DFT results

With HSE06, we obtain for a sulfur atom occupying an arsenic lattice site (S_As) (site 2 of 2) in Hg2Ge2PAs3 [C2] (16.7% S) a calculated energy gap between occupied and unoccupied states of 0.000 eV.

Calculations on the (010) surface plane of VWO4 [Pmn21] (9.4 Å film) with MVS yield a work function φ of 5.6 eV.

Calculations on the (100) surface of GdZnAsO [P4/nmm] (3.9 Å film) with r2SCAN yield a magnetization M of 1.8 Bohr magnetons per atom.

Calculations on a neutral palladium vacancy defect (Vac_Pd) in PdTe4 [P-1] (30-atom cell, Pd-rich) with LDA (remark: doubtful: it includes the strain energy of another functional's geometry) yield a ΔEf of 1.7 eV.

With EV93, we obtain for Sc2ZnN [Cmcm] a calculated E_gap of 0.0 eV.

Calculations on the (0001) surface plane of AgPd3 [P63/mmc] (6.9 Å film) with vdW-DF-cx yield a DOS near EF (about ±0.2 eV) of 1.450 states/eV per atom.

With rev-vdW-DF2, we obtain for rock-salt GeSe [Fm-3m] a shear modulus (VRH average) of 45.71 GPa, an E_VRH of 110.1 GPa, a single-crystal elastic constant C11 of 172.7 GPa, a single-crystal elastic constant C12 of 6.94 GPa, a single-crystal elastic constant C44 of 29.98 GPa and a VRH Poisson's ratio of 0.205.

With rVV10, we obtain for the (001) surface of TiTaSn [I4/mmm] (14.6 Å film) a specific surface energy of 1.0 J m⁻².

Calculations on the (100) surface plane of SnNi2Pu2 [P4/mbm] (7.0 Å film) with HSE06 (remark: not the ground state) yield a DOS near EF (about ±0.2 eV) of 0.426 states/eV per atom, a spin polarization near the Fermi level of 45.46 % and a maximum local spin moment of 4.883 Bohr magnetons.

With PET-OMat-S (machine-learned potential), we obtain for a neutral sulfur vacancy defect (Vac_S) (site 1 of 3) in Pb3Mg2S3Se2 [Cm] (30-atom cell, from the pure elements) a ΔEf of 2.5 eV.

Calculations on the (100) surface plane of Cu3Ag2 [P4/mmm] (9.7 Å film) with HISS (remark: doubtful: it includes the strain energy of another functional's geometry) yield a specific surface energy of 1.1 J m⁻².

Calculations on the (001) surface plane of SnCu2Pd2 [C2/m] (13.6 Å film) with optB88-vdW yield a calculated E_gap of 0.0 eV.

Calculations on the (11-20) surface plane of Sc2SbS [R3m] (3.7 Å film) with r2SCAN yield a calculated E_gap of 0.0 eV.

Calculations on Au2La3Si4 [C2/m] with PET-MAD-S 1.6 (machine-learned potential) yield a lowest optical phonon frequency at Γ (imaginary shown as negative) of 31.09 cm^-1.

Calculations on a neutral Mg vacancy in Mg2Zn3Al [R-3m] (24-atom cell) with WC yield a DOS near EF (about ±0.4 eV) of 0.318 states/eV per atom.

Calculations on Ca2ZrSnP4 [P2/m] with HSE06 (remark: doubtful: it includes the strain energy of another functional's geometry) yield a formation energy per atom of -0.9 eV/atom.

With r2SCAN+D3(BJ), we obtain for the (001) surface plane of SnLa2O [P4/nmm] (9.2 Å film) a specific surface energy of 0.6 J m⁻².

Calculations on RuFeCaSiP [Imm2] with r2SCAN yield a DOS near EF (about ±0.4 eV) of 0.598 states/eV per atom and a formation energy referenced to the I4mm phases of CaFe2SiP and CaRu2SiP of 29.57 meV/atom.

Calculations on an oxygen atom occupying a fluorine lattice site (O_F) (site 1 of 3) in PdCaF5 [C2/c] (3.33% O) with PBEsol (remark: doubtful: a missing or small moment may come from starting with too little spin, or none) yield a net magnetic moment of the simulation cell (spin only) of 1 Bohr magnetons and a maximum local spin moment of 0.267 Bohr magnetons.

With LDA, we obtain for a tungsten atom occupying a molybdenum lattice site (W_Mo) (next to 4 Mo and 12 Ru) in Ru7Mo3Ti3 [R3m] (1 in 12) a DOS near EF (about ±0.4 eV) of 1.190 states/eV per atom.

Calculations on Zn4PtPd12La6 [Amm2] (middle pair) with r2SCAN+rVV10 (remark: doubtful: it includes the strain energy of another functional's geometry) yield an E_int of the pair (< 0 for attraction) of 0.596 eV.

With r2SCAN, we obtain for a neutral aluminum-on-nickel antisite defect (Al_Ni) (next to 3 Al, 4 Hf and 4 Ni) in Al2CuNi3Hf2 [P3m1] (32-atom cell) a mean outward relaxation of the nearest neighbours around the defect of 0.052 Å and a maximum atomic displacement in the host lattice of 0.224 Å.

Calculations on the (100) surface plane of IrCs2FCl5 [I4mm] (14.2 Å film) with HSE06 yield an E_vac − E_VBM of 7.0 eV.

With SG4, we obtain for a (11-20) film of FrLuS2 (about 8 Å thick (on the ordered crystal's own axes), with Rb for the outermost Fr) an E_vac − E_VBM of 4.2 eV.